monoclinic SrNiPt3S5O3 [No. 8]; DFT (r2SCAN); highest spin moment of any atom 1.444 μB
tetragonal Sr2CaRuO6 [No. 87]; hybrid DFT (HSE06); highest spin moment of any atom 1.190 μB